Computed values

According to mBEEF, Ta₂V₂CrRh in Pm has an electronic density of states near the Fermi level (within about 0.4 eV) of 0.743 states/eV per atom.

At the MS1 level, Be₂Ag₄SiGeTe₈ in Amm2 shows an electronic density of states near the Fermi level (within about 0.4 eV) of 0.198 states/eV per atom.

According to HSE06 hybrid DFT, PdSiTe in Pca2₁ (+3% biaxial strain in the (100) plane) (remark: doubtful: the average over energy may be far from the value at the Fermi level itself, and can even change the other way) has an electronic density of states near the Fermi level (within about 0.4 eV) of 0.151 states/eV per atom.

According to N12, CuSn₂Sb₃ in Cc (at 4 GPa) has an electronic density of states near the Fermi level (within about 0.4 eV) of 0.138 states/eV per atom.

At the r2SCAN meta-GGA level, Ni₁₂AlSi₃ in P4/mmm shows an electronic density of states near the Fermi level (within about 0.4 eV) of 0.726 states/eV per atom.

At the LAK level, spinel MgTi₂O₄ (+2.4% uniaxial strain along [111]) shows an electronic density of states near the Fermi level (within about 0.4 eV) of 0.614 states/eV per atom.

At the vdW-DF-C09 level, La2FePdGe4 in Amm2 (no spin) shows an electronic density of states near the Fermi level (within about 0.4 eV) of 0.788 states/eV per atom.

At the r2SCAN-L level, Sc2Hf5ZrN8 in I4/mmm (-2% biaxial strain in the (110) plane) shows an electronic density of states near the Fermi level (within about 0.4 eV) of 0.280 states/eV per atom.

According to HISS, CrCoFe6Pt2Ni6 in Cm has an electronic density of states near the Fermi level (within about 0.4 eV) of 0.228 states/eV per atom, a spin polarization ratio near the Fermi energy of -4.87 % and a max. atomic spin moment m_s of 3.281 Bohr magnetons.

According to r2SCAN+rVV10, Rh₆CoNiAl₈ in I4/mmm (+1.5% biaxial strain in the (001) plane) has an electronic density of states near the Fermi level (within about 0.4 eV) of 0.354 states/eV per atom, an E(ε) − E(0) of 6.719 meV/atom and a mean in-plane stress σ_∥ (positive = tensile) of 5.551 GPa.

At the DFT-LDA level, Mo₂NbSnS₈ in Amm2 (-1.6% uniaxial strain along [001]) shows an electronic density of states near the Fermi level (within about 0.4 eV) of 0.459 states/eV per atom.

At the TASK level, NbSn₃S₇Se in R3m shows an electronic density of states near the Fermi level (within about 0.4 eV) of 0.301 states/eV per atom.

At the GGA-PBEsol level, Ti₅Ni₃Pd₃Al in Imm2 shows an electronic density of states near the Fermi level (within about 0.4 eV) of 1.091 states/eV per atom.

According to GGA-PBEsol, TaPt₃ in Pmmn (on the lattice of TaAu3) has an electronic density of states near the Fermi level (within about 0.4 eV) of 0.623 states/eV per atom, a G_H of 56.65 GPa, a VRH-averaged elastic modulus E of 152.6 GPa, a Hill-averaged Poisson ratio of 0.347, an isotropic aggregate V_P of 3.586 km/s and a S-wave velocity of the polycrystalline material of 1.735 km/s.

At the HSE06 hybrid DFT level, δ-Ni₂Si (-1% uniaxial strain along [010]) shows an electronic density of states near the Fermi level (within about 0.4 eV) of 0.259 states/eV per atom.

At the GGA-PBEsol level, BaAg₂IrF₈ in P2/m shows an electronic density of states near the Fermi level (within about 0.4 eV) of 0.469 states/eV per atom, a spin polarization ratio near the Fermi energy of -41.16 % and a max. atomic spin moment m_s of 0.416 Bohr magnetons.

According to r2SCAN meta-GGA, Lu₆ZnAl₅ in Cmmm has an electronic density of states near the Fermi level (within about 0.4 eV) of 0.417 states/eV per atom.

According to DFT-LDA, Ta4MoSSe9 in R3m has an electronic density of states near the Fermi level (within about 0.4 eV) of 0.550 states/eV per atom.

At the GGA-PBEsol level, Co₁₀CuRu in Cm shows an electronic density of states near the Fermi level (within about 0.4 eV) of 1.202 states/eV per atom, a spin polarization ratio near the Fermi energy of -26.60 % and a max. atomic spin moment m_s of 1.597 Bohr magnetons.

According to MGGAC, NbW₃Se₅Te₃ in P3m1 has an electronic density of states near the Fermi level (within about 0.4 eV) of 0.226 states/eV per atom.

At the GGA-PBEsol level, TaNb₂MoC₄ in P1̄ (P-1 order) (remark: doubtful: the cells may differ in a second way, such as a distortion that only some of them made, so their differences needn't come from the stated change) shows an electronic density of states near the Fermi level (within about 0.4 eV) of 0.321 states/eV per atom and a ΔE vs. C2/m order of -4.107 meV/atom.

According to GGA-PBEsol, V₅W₃Pd₄ in I4mm (I4mm order with 33% unlike pairs) has an electronic density of states near the Fermi level (within about 0.4 eV) of 0.820 states/eV per atom and an E − E(I4mm order, 50% unlike pairs) of -27.45 meV/atom.

According to r2SCAN meta-GGA, V₂SnO₆ in P3̄1m (spins ferromagnetic) has an electronic density of states near the Fermi level (within about 0.4 eV) of 0.418 states/eV per atom, a spin polarization ratio near the Fermi energy of 99.20 % and a max. atomic spin moment m_s of 0.876 Bohr magnetons.

According to r2SCAN meta-GGA, Mn2B in Fddd (+3% biaxial strain in the (100) plane) has an electronic density of states near the Fermi level (within about 0.4 eV) of 1.043 states/eV per atom, an E(ε) − E(0) of 31.44 meV/atom and a mean in-plane stress σ_∥ (positive = tensile) of 18.59 GPa.

According to DFT-LDA, MnFeCo₂Pb₂ in Pmc2₁ has an electronic density of states near the Fermi level (within about 0.4 eV) of 0.992 states/eV per atom, a spin polarization ratio near the Fermi energy of -42.37 % and a max. atomic spin moment m_s of 3.292 Bohr magnetons.

At the WC level, Ni12InSi3 in P4/mmm shows an electronic density of states near the Fermi level (within about 0.4 eV) of 0.834 states/eV per atom.

At the BEEF-vdW level, Na₂CuSbS₄ in Amm2 shows an electronic density of states near the Fermi level (within about 0.4 eV) of 0.585 states/eV per atom.

At the r2SCAN meta-GGA level, Ag₃Au₃In₂ in C2 (remark: doubtful) shows an electronic density of states near the Fermi level (within about 0.4 eV) of 0.307 states/eV per atom.

At the vdW-DF3-opt2 level, CsLiHgF₆ in P312 shows an electronic density of states near the Fermi level (within about 0.4 eV) of 0.603 states/eV per atom.

At the MGGAC level, Ti₄MoWSe₂Te₁₀ in Cm shows an electronic density of states near the Fermi level (within about 0.4 eV) of 0.660 states/eV per atom.

At the r2SCAN+D3(BJ)-ATM level, Hf₃NbO₈ in Cmmm (+1% uniaxial strain along [001]) (remark: doubtful: a missing or small moment may come from starting with too little spin, or none) shows an electronic density of states near the Fermi level (within about 0.4 eV) of 0.408 states/eV per atom.

According to r2SCAN+D3(BJ), Ti₂Pt₃S₄Se₆ in P3m1 has an electronic density of states near the Fermi level (within about 0.4 eV) of 0.312 states/eV per atom.